Simulation summary

Formula; Space group; Case; Method; Remark; Result
Zn₂Ga₂S₅; No. 5; P-on-S substitution (PS); the study of a defect (r²SCAN+rVV10, against HSE06's band edges); -; defect formation energy E_f (EF at midgap, most favorable chemical potentials) 1.09 eV
Zn24S23; Pm; (10-1) surface; DFT-LDA; may be polar; surface energy 0.75 J/m^2
Ca₂MnPtSi₂O₁₀; No. 13; neutral O vacancy defect (VO); r²SCAN; -; M_tot(with vacancy) − M_tot(pristine) 0.00 μ_B
Cr₂Ta₂S₇; No. 143; (0001) surface; r²SCAN; -; surface energy 0.49 J/m^2
BaSc10Zr4N15; I4/m; -; a learned potential, on a structure that the potential relaxed and DFT didn't; -; "MLIP-relaxed volume (no DFT relaxation) 12.02 Å³ per atom; E_f (MLIP energy and geometry, not DFT-relaxed) -1.878 eV atom⁻¹; MLP-predicted formation energy with respect to competing phases for a structure relaxed by the MLP only, without DFT 138 meV/atom"
Ac₂FeAlO₆; No. 225; -; HSE; -; mean atomic volume 11.9 Å³ per atom
Si₃C₃H₄; No. 20; neutral Si vacancy defect (VSi), under silicon-rich conditions; r²SCAN; -; formation energy E_f 0.02 eV
Ba2LaV2O7; I4/mmm; -; r²SCAN; -; ΔHf -3.11 eV atom⁻¹
K6MnSb5S12; C2; (001) surface, slab: large; the study of adsorption in HSE06 (starting from r²SCAN+rVV10's structures); -; E_ads(H) from HSE06 -0.38 eV
Hf₇Mo₉Si₈; No. 6; (1 1 1) surface; r²SCAN; -; surface energy 2.48 J/m^2
BaBe₂N₂; No. 140; neutral N vacancy defect (VN); r²SCAN; -; M_tot(with vacancy) − M_tot(pristine) 0.00 μ_B
Al3TaW3N8; P63/mmc; (0001) surface; r²SCAN; -; surface energy 2.51 J/m^2